DFT results

Q: What does LDA on r²SCAN+rVV10 geometries give for a metal–insulator–metal stack (P42/nmc Hf₀.₅Zr₀.₅O₂ (100) film, TiN (111) electrodes with Ti termination, short-circuited) (8 cation planes thick, ordered alloy, clamped to the polar phase's lattice, pseudocubic indices, fourfold axis in the plane along the polar phase's long axis, rock-salt TiN strained to fit the film, abrupt single-domain model) (remark: the same calculation in HSE06 missed its lab check)?
A: The electron barrier height averaged over both interfaces is 0.44 eV and the E_F − E_VBM (mean of both interfaces) is 3.77 eV.

Q: What does scalar-relativistic ωB97M-V give for the isolated neutral Pd–Ir diatomic system (zero of energy at infinitely separated atoms, lowest electronic state obtained) (remark: not checked against measurements; lacks spin-orbit coupling, which matters here)?
A: The potential energy of interaction with the atoms 1.8 Å apart is 4.026 eV, the potential energy of interaction with the atoms 2 Å apart is 0.102 eV and the potential energy of interaction with the atoms 2.2 Å apart is -1.158 eV.

Q: What does transition-state theory with Eckart tunneling on ωB97M-V//ωB97X-D3(BJ) give for the gas-phase addition MoO2Cl2 + HCl → MoO(OH)Cl3 (remark: not checked against measurements; part of the path wasn't followed, so the barrier may be higher; may be far slower at low pressure)?
A: The log10 of the fraction of collisions leading to reaction at 100 °C (high-pressure limit) is -13.4, the log10 of the fraction of collisions leading to reaction at 200 °C (high-pressure limit) is -11.5, the log10 of the fraction of collisions leading to reaction at 300 °C (high-pressure limit) is -10.2 and the log10 of the fraction of collisions leading to reaction at 400 °C (high-pressure limit) is -9.3.

Q: What does ωB97M-V//ωB97X-D3(BJ) give for gaseous Hf(OtBu)4 (name: tetrakis(tert-butoxo)hafnium)?
A: The energy of the optimised cation relative to the vertically ionised molecule is -0.68 eV.

Task: estimate the RPBE//rev-vdW-DF2 result for the loss of one H atom from adsorbed CH₂CH to the Ir(111) surface, leaving CH₂C* and H* (remark: not checked against measurements).
Answer: Δ_rE for separately adsorbed species -0.42 eV

Q: What does PBEsol ΔSCF on r²SCAN+rVV10 geometries give for a C atom (in C4H10AlO4; bonded to 3 H and C; one of 2 alike) of the adsorbed product of the step O-AlMe(OiPr)* + O3 → O-Al(OiPr)(CH2-OOOH)* (earlier: AlMe2(OiPr) monomer binds at O-H and loses Me as CH4) on (101)-oriented α-cristobalite SiO₂ with a single-silanol surface concentration of 4.9 × 10¹⁴ cm⁻² (adsorption density 0.61 nm⁻²) (remark: its lab check passed, but had no case like this; the product may have lower forms)?
A: The C 1s BE (vs. E_vac of the adsorbate-free surface, one-point calibration to experiment) is 289.95 eV.

Q: What does LC-ωPBE-D3(BJ)/SMD//B3LYP-D4 with no outer waters give for the aqueous conversion of [GaF4(H2O)2]⁻ (octahedral, singlet) to [GaF4]⁻ (tetrahedral, singlet) (H₂O(l) used to balance the equation) (remark: not checked against measurements)?
A: The ΔG⦵ at 25 °C is -29.0 kJ/mol.

Q: What does transition-state theory with Eckart tunneling on ωB97M-V//ωB97X-D3(BJ) give for the gas-phase ligand exchange Si(CH3)3(N(CH3)2) + SiH3N(CH3)2 → Si(CH3)2(N(CH3)2)2 + SiH3CH3 (remark: not checked against measurements)?
A: The log10 k at 100 °C (high-pressure limit, k in cm³ molecule⁻¹ s⁻¹) is -46.8, the log10 k at 200 °C (high-pressure limit, k in cm³ molecule⁻¹ s⁻¹) is -40.7, the log10 k at 300 °C (high-pressure limit, k in cm³ molecule⁻¹ s⁻¹) is -36.7 and the log10 k at 400 °C (high-pressure limit, k in cm³ molecule⁻¹ s⁻¹) is -33.8.

Task: estimate the HSE06 on r²SCAN geometries result for an In atom (bonded to 6 O at 2.14 to 2.27 Å) (the lower in coupling of 2 such) in a-InZnO (In:Zn = 1:2) (quenched, defect-free, sample ID 2) (remark: such values missed their lab check, which had only other elements; a learned potential made the glass).
Answer: ¹¹⁵In quadrupolar coupling constant C_Q -154 MHz

Q: What does r2SCAN meta-GGA give for off-center H on Si's site in TiSi₂ [Fddd] (a < b < c) (remark: not checked against measurements)?
A: The formation energy above that of the most favorable H site, at the Ti-rich extreme where the formation energy of a native defect falls to zero is 0.91 eV, the formation energy above that of the most favorable H site, at the Si-rich extreme where the formation energy of a native defect falls to zero is 2.74 eV and the formation energy relative to the most stable H site, at the midpoint of the chemical potential range is 1.83 eV.

Task: estimate the r²SCAN+rVV10 + harmonic transition-state theory on rescaled rev-vdW-DF2 geometries and vibrations result for C diffusion into the Co/Si-terminated CoSi₂(110) surface (C areal density 1.2 nm⁻², from the energetically preferred site in the top 2.15 Å to that 2.15–4.3 Å below the surface) (remark: not checked against measurements; a lower route may have been missed).
Answer: log10 of the rate coefficient in 1/s at 200 °C -3.8, log10 of the rate coefficient in 1/s at 300 °C -0.9 and log10 of the rate coefficient in 1/s at 400 °C 1.2

Task: estimate the transition-state theory on ωB97M-V//r²SCAN+rVV10 (no better than guessing on published processes) result for the initial uptake of Hf(NO3)4 with no inhibitor on amorphous WO3 with 4.1 OH per nm² (a model of tungsten's native oxide) versus amorphous SiO2 with 4.1 OH per nm² (precursor at 10 Pa) (remark: r2SCAN+rVV10 missed its lab check on sticking probabilities; first steps on ideal surfaces, not a film's selectivity; one patch of a glass that a learned potential made; the limits are for a further step that takes 1 s or no time; the slab has a lower form; this approach missed its lab check on selectivity; uptake on oxidised W may be too high).
Answer: lower limit of the base-10 logarithm of the rate of uptake on oxidised W relative to that on SiO₂ at 150 °C 0.0 and upper end of the estimated range of log10 of the oxidized W to SiO₂ uptake rate ratio at 150 °C 1.1

Task: estimate the r2SCAN meta-GGA result for self-trapped holes (a peroxide at charge +2) in amorphous Ga2O3 (on atoms within a few Å of an O site at the top of the valence band, originally bonded to Ga at 1.81 Å, Ga at 1.90 Å, Ga at 1.94 Å, Fermi level at the conduction band minimum, against the perfect film) (remark: a learned potential made the glass; not checked against measurements, and a related check on crystals missed; one site in one model; includes a lasting rearrangement of the glass).
Answer: ΔE_f (charge +2) 4.85 eV

Q: What does harmonic transition-state theory on r²SCAN+rVV10//rev-vdW-DF2 give for the reaction Ru(EtCp)(dmpd)* → Ru(EtCp)* + dmpd* on Ru(0001) precovered with 0.6 dmpd per nm² (1.59 nm² cell, dmpd: 2,4-dimethylpentadienyl) (remark: the same calculation in rev-vdW-DF2 missed its lab check on clean surfaces' barriers; the path may rise further; only an estimate, as no saddle converged; may be too fast, as any rise to the separated fragments isn't counted; further bonds break past the saddle)?
A: The log10(k_f/s⁻¹) at 200 °C is 3.2, the log10(k_f/s⁻¹) at 300 °C is 4.7 and the log10(k_f/s⁻¹) at 400 °C is 5.7.

Q: What does LAK with a full core hole on r²SCAN geometries give for an O atom (neighbours Zn at 2.02 Å (which has 4 O), Zn at 2.03 Å (4 O), In at 2.19 Å (6 O), In at 2.19 Å (6 O)) in a-InGaZnO (In:Ga:Zn = 2:1:2) (sample 2, generated by quenching, no defect introduced, smeared by 1 eV, energy axis anchored to the peak position measured for ZnO) (remark: such values missed their lab check; a learned potential made the glass)?
A: The onset energy of the oxygen K-edge NEXAFS spectrum at the 0.25 Mb level is 531.82 eV, the E_centroid (O K-edge XAS, 528–548 eV) is 538.20 eV, the O K-edge XAS peak position (1st of 3 peaks) is 533.9 eV, the E_peak (O K-edge XAS, 2nd of 3 peaks) is 537.8 eV and the O K-edge XANES peak position (peak 3 of 3) is 541.1 eV.

Task: estimate the HSEsol result for a nearest-neighbor F_N–Li_Ga pair in GaN (ground-state configuration in each charge state) (remark: not checked against measurements).
Answer: lowest eigenvalue of the elastic dipole tensor in charge state 0 (positive for lattice expansion) 4.1 eV, second-largest principal component of the elastic dipole tensor for charge state 0 (positive if the defect expands the lattice) 5.3 eV and elastic dipole tensor, max. principal value (q = 0, > 0 for expansion) 5.4 eV